Simulation summary

* SrAg3 in Pm-3m, No. 221: PBE (remark: doubtful: the cell and its end members may not have kept one structure) ΔH_mix from the Fm-3m end members Sr and Ag -36.97 meV per atom